{"compound": "β-gallium oxide", "space_group": "C2/m", "system": "manganese on the gallium site, 6-coordinate Ga site, mean Ga–O bond length 2.00 Å, spin-only moments 3 μB (charge +1) and 4 μB (charge 0)", "method": "DD-r2SCAN", "remark": "the host also self-traps holes; such values missed their lab check", "vertical emission energy if radiative (hole capture at charge 0) [eV]": 1.21, "vertical photoionization energy (hole release from charge +1) [eV]": 3.90}
{"compound": "alpha-alumina", "space_group": "R-3c", "system": "calcium on the aluminum site, N↑ − N↓ equivalent to 3 μB at q = +2 and 2 μB at q = +1", "method": "DD-r2SCAN", "remark": "the spin is unsure; such values missed their lab check", "vertical emission energy if radiative (electron capture at charge +2) [eV]": 6.97, "vertical photoionization energy (hole release from charge +2) [eV]": 3.18}
{"compound": "monoclinic HfO2", "space_group": "P21/c", "system": "interstitial B, net spin 1 μB at charge -2 and 0 μB at charge -3, in a metastable form at charge -3", "method": "r2SCAN meta-GGA", "remark": "one charge is never the lowest (negative U); the host also self-traps holes; such energies were too low in their lab check", "vertical emission energy if radiative (hole capture at charge -3) [eV]": 3.09}
{"compound": "InGaZnO4", "space_group": "P2/m", "system": "vacancy of O next to a vacancy of O, with its cations ordered, on the O site with 1 Ga + 3 In neighbours at a mean 2.15 Å and the O site with 1 Ga + 3 In neighbours at a mean 2.15 Å, net spin 1 μB at charge +3 and 0 μB at charge +2", "method": "r2SCAN meta-GGA", "remark": "one charge is never the lowest (negative U); such energies were too low in their lab check", "vertical emission energy if radiative (electron capture at charge +3) [eV]": 0.43, "vertical photoionization energy (hole release from charge +3) [eV]": 1.36}
{"compound": "4H-silicon carbide", "system": "scandium on the silicon site, k configuration on the Si sublattice, M(q = 0) = 1 μ_B, M(q = -1) = 0 μ_B", "method": "DD-r2SCAN", "remark": "such values missed their lab check", "vertical emission energy if radiative (electron capture at charge 0) [eV]": 2.40, "vertical photoionization energy (electron release from charge -1) [eV]": 3.24, "vertical emission energy if radiative (hole capture at charge -1) [eV]": 0.26, "vertical photoionization energy (hole release from charge 0) [eV]": 1.10}
{"compound": "beta-silicon nitride", "system": "sulfur on the nitrogen site, N site, CN = 3 (Si), d_avg = 1.74 Å, M = 0 μB (q = -1), 1 μB (q = -2), metastable at q = -1", "method": "r2SCAN meta-GGA", "remark": "it has rearranged away from the named sites; one charge is never the lowest (negative U); such energies were too low in their lab check", "vertical emission energy if radiative (electron capture at charge -1) [eV]": 0.11, "vertical photoionization energy (electron release from charge -2) [eV]": 2.45, "vertical emission energy if radiative (hole capture at charge -2) [eV]": 2.54, "vertical photoionization energy (hole release from charge -1) [eV]": 4.88}
{"compound": "zinc-blende Si0.5Ge0.5", "system": "carbon on the silicon site paired with a silicon vacancy, chemically ordered alloy, total spin moment of 1 μ_B in the +1 charge state and 0 μ_B in the 0 charge state", "method": "DD-r2SCAN", "remark": "the same atoms are lower as another defect; the spin is unsure; may be a broken-symmetry spin state; such values missed their lab check", "vertical emission energy if radiative (electron capture at charge +1) [eV]": 0.96, "vertical photoionization energy (electron release from charge 0) [eV]": 1.09, "vertical photoionization energy (hole release from charge +1) [eV]": 0.14}
{"compound": "ordered Hf0.5Zr0.5O2", "space_group": "Pc", "system": "platinum on the hafnium site, total magnetization (μB): 1 for q = -1, 0 for q = -2, metastable minimum for q = -2", "method": "DD-r2SCAN", "remark": "such values missed their lab check", "vertical emission energy if radiative (electron capture at charge -1) [eV]": 1.33, "vertical photoionization energy (electron release from charge -2) [eV]": 4.28}
{"compound": "m-zirconia", "system": "rhenium on the zirconium site, N↑ − N↓ equivalent to 3 μB at q = 0 and 2 μB at q = -1", "method": "r2SCAN meta-GGA", "remark": "the host also self-traps holes; such energies were too low in their lab check", "vertical emission energy if radiative (hole capture at charge -1) [eV]": 3.20}
{"compound": "wurtzite gallium nitride", "system": "nitrogen on the gallium site, total magnetization (μB): 0 for q = +2, 1 for q = +1, metastable minimum for q = +1", "method": "DD-r2SCAN", "remark": "a lower electronic state was found; such values missed their lab check", "vertical emission energy if radiative (electron capture at charge +2) [eV]": 1.56, "vertical photoionization energy (electron release from charge +1) [eV]": 3.35, "vertical emission energy if radiative (hole capture at charge +1) [eV]": 0.34, "vertical photoionization energy (hole release from charge +2) [eV]": 2.13}
{"compound": "diamond cubic Si", "space_group": "Fd-3m", "system": "Au on Si's site next to interstitial F, net spin 0 μB at charge +2 and 1 μB at charge +1", "method": "HSE06 hybrid DFT", "remark": "it has rearranged away from the named sites; such energies were too low in their lab check", "vertical emission energy if radiative (electron capture at charge +2) [eV]": 0.90, "vertical photoionization energy (electron release from charge +1) [eV]": 1.11, "vertical photoionization energy (hole release from charge +2) [eV]": 0.24}
{"compound": "diamond-cubic germanium", "space_group": "Fd-3m", "system": "bismuth substitutional paired with a lattice vacancy, N↑ − N↓ equivalent to 2 μB at q = -1 and 1 μB at q = -2", "method": "DD-r2SCAN", "remark": "the spin is unsure; depends on the cell's size; such values missed their lab check", "vertical emission energy if radiative (electron capture at charge -1) [eV]": 0.32, "vertical photoionization energy (electron release from charge -2) [eV]": 0.38, "vertical emission energy if radiative (hole capture at charge -2) [eV]": 0.32, "vertical photoionization energy (hole release from charge -1) [eV]": 0.39}
{"compound": "wurtzite aluminum nitride", "space_group": "P6_3mc", "system": "yttrium on the aluminum site paired with an aluminum vacancy, total magnetization (μB): 2 for q = +1, 3 for q = 0, metastable minimum for q = +1", "method": "HSE06 hybrid DFT", "remark": "the same atoms are lower as another defect; may be a broken-symmetry spin state; the spin is unsure; such energies were too low in their lab check", "vertical emission energy if radiative (electron capture at charge +1) [eV]": 4.21, "vertical photoionization energy (electron release from charge 0) [eV]": 5.50, "vertical emission energy if radiative (hole capture at charge 0) [eV]": 0.09, "vertical photoionization energy (hole release from charge +1) [eV]": 1.38}
{"compound": "zinc-blende indium phosphide", "system": "iron on the indium site, N↑ − N↓ equivalent to 5 μB at q = 0 and 4 μB at q = -1", "method": "r2SCAN meta-GGA", "remark": "this level is far from its measurements; such energies were too low in their lab check", "vertical emission energy if radiative (electron capture at charge 0) [eV]": 0.23, "vertical photoionization energy (electron release from charge -1) [eV]": 0.41, "vertical emission energy if radiative (hole capture at charge -1) [eV]": 0.62, "vertical photoionization energy (hole release from charge 0) [eV]": 0.80}
{"compound": "quartz (silica)", "space_group": "P3_221", "system": "phosphorus on the silicon site, total magnetization (μB): 1 for q = 0, 0 for q = -1, metastable minimum for q = -1", "method": "DD-r2SCAN", "remark": "one charge is never the lowest (negative U); such values missed their lab check", "vertical emission energy if radiative (electron capture at charge 0) [eV]": 0.69, "vertical photoionization energy (electron release from charge -1) [eV]": 5.08, "vertical emission energy if radiative (hole capture at charge -1) [eV]": 5.50, "vertical photoionization energy (hole release from charge 0) [eV]": 9.89}
{"compound": "hexagonal La2O3", "space_group": "P-3m1", "system": "Mn on La's site, net spin 1 μB at charge +3 and 2 μB at charge +2", "method": "HISS", "remark": "the spin is unsure; may be a broken-symmetry spin state; such values missed their lab check", "vertical emission energy if radiative (electron capture at charge +3) [eV]": 3.61}